β-Si₃N₄, (B_{Si} + C_{N}) complex, charge-state-specific ground-state geometry | r²SCAN (remark: not checked against measurements) | relaxation volume of the defect with charge +1, electron chemical potential at the VBM: -2.3 Å^3 | relaxation volume in charge state +1 with the Fermi level at the conduction band minimum: 0.0 Å^3
a shorted capacitor of tetragonal (P4mm) PbZr0.5Ti0.5O3 (001) between VO2-ended SrVO3(001) electrodes, 17 cation planes thick, ending in PbO, ordered alloy, cubic perovskite SrVO3 strained to fit the film, abrupt single-domain model, planes counted from the interface that the polarization points away from | r2SCAN+rVV10 (remark: not checked against measurements) | mean net Bader charge on the cations of cation layer 7: 1.40 e | mean net Bader charge on the cations of cation layer 8: 2.46 e | mean net Bader charge on the cations of cation layer 9: 1.40 e | mean net Bader charge on the cations of cation layer 10: 2.46 e | mean net Bader charge on the cations of cation layer 11: 1.40 e | mean net Bader charge on the cations of cation layer 12: 2.46 e
amorphous In-Zn oxide (In:Zn = 2:1), H atom (neighbours Zn at 1.72 Å (which has 4 O); nearest O at 2.31 and 2.35 Å) with the most spin in its sphere at interstitial H (charge 0; as H on metal; nearest metals Zn at 1.7 Å, Zn at 2.4 Å, In at 2.8 Å, In at 3.1 Å and Zn at 3.2 Å) | r²SCAN (remark: a learned potential made the glass; the structure isn't a minimum in HSE06; this form is never the stable one in HSE06) | ¹H a_iso: 957 MHz | principal value of A(¹H) with the smallest magnitude: 956 MHz | ¹H A-tensor principal value (middle by absolute value): 957 MHz | largest-magnitude eigenvalue of the ¹H hyperfine matrix: 958 MHz
amorphous indium gallium oxide with an atomic In:Ga ratio of 1:5, O atom (bonded to 2 In and 1 Ga; 3.94 Å from the defect) at interstitial H (charge +1; as a hydroxyl; nearest metals Ga at 2.3 Å, Ga at 2.4 Å, Ga at 2.5 Å, In at 3.1 Å and In at 3.2 Å) | LAK on r2SCAN geometries (remark: such values missed their lab check; a learned potential made the glass) | oxygen-17 quadrupolar coupling C_Q: 4.89 MHz